According to PBEsol, orthorhombic PtCo5Al6 [Cmmm, orthorhombic] has a formation energy from the elements of -0.66 eV per atom.
At the PET-OMat-S (machine-learned potential) level, tetragonal Pd6NiSn [P4/mmm, tetragonal] shows a formation energy from the elements of -0.22 eV per atom.